First-principles data

SevenNet-l3i5+D3(BJ) (machine-learned potential) run on InGaPAs(112̄0) (R3m), 6.2 Å thick layer finished: surface energy = 0.82 J/m²
r2SCAN run on LiTiO₂ (I4₁/amd), neutral C interstitial (Cᵢ), 32-atom simulation cell, with respect to the elemental phases (remark: doubtful: it includes the strain energy of another functional's geometry) finished: formation energy = 4.81 eV
SevenNet-0 (machine-learned potential) run on Sc₂InN₃ (I4/mmm), substitutional Si on the N site (Si_N) (next to 4 In and 2 Sc), 1 out of 15 finished: substitution energy = 5.21 eV
PBEsol run on La2Pd2ZnSn (Pc), neutral Pd-on-Sn antisite, 24-atom cell finished: density of states within about 0.4 eV of the Fermi level = 0.673 states/eV per atom
r2SCAN run on Ti₃AlCrN₅ (Cm) finished: volume = 9.1 Å³ per atom
PBE run on B2 cobalt aluminide(110), 14.1 Å thick layer finished: surface energy = 2.12 J/m²
SevenNet-l3i5 (machine-learned potential) run on cadmium oxide (CdO) (F4̄3m) finished: shear modulus (Hill average) = 19.83 GPa, Young's modulus (Hill average) = 55.80 GPa, elastic constant C11 = 112.0 GPa, elastic constant C12 = 94.11 GPa, elastic constant C44 = 33.51 GPa, Poisson's ratio (Hill average) = 0.407
MACE-MPA-0 (machine-learned potential) run on InAlO₃ (R3c) finished: shear modulus (Hill average) = 91.25 GPa, Young's modulus (Hill average) = 231.6 GPa, elastic constant C11 = 344.3 GPa, elastic constant C12 = 148.3 GPa, elastic constant C13 = 84.70 GPa, elastic constant C33 = 231.4 GPa